Crystal; Space group; Method; Remark; E_form [eV per atom]
lanthanum lutetium oxide; #156; DFT (PBE); -; -3.36
AuLi2Sn; #216; r2SCAN+D3(BJ); doubtful: it includes the strain energy of another functional's geometry; -0.58
AgO3W; #221; DFT (PBE); -; -1.46
As2Ga2In3Sb3; #8; DFT (PBEsol); -; -0.11